Calculated properties

At the transition-state theory on optB88-vdW//r²SCAN+rVV10 (no better than guessing on published processes) level, the initial uptake of bis(cyclopentadienyl)cobalt after the inhibitor acetylacetone (enol) (100 Pa; a layer with a one-molecule gap in each cell wherever it stays) on bare Cu(111) versus amorphous SiO2 with 4.1 OH per nm² (precursor at 10 Pa) (remark: r2SCAN+rVV10 missed its lab check on sticking probabilities; first steps on ideal surfaces, not a film's selectivity; one patch of a glass that a learned potential made; the slab has a lower form; this approach missed its lab check on selectivity; uptake on Cu(111) is rough) shows a log10 of the uptake rate on Cu(111) over that on SiO2 (150 °C) of 2.2, a log10 of the uptake rate on Cu(111) over that on SiO2 (250 °C) of 0.6 and a log10 of the uptake rate on Cu(111) over that on SiO2 (350 °C) of -0.5.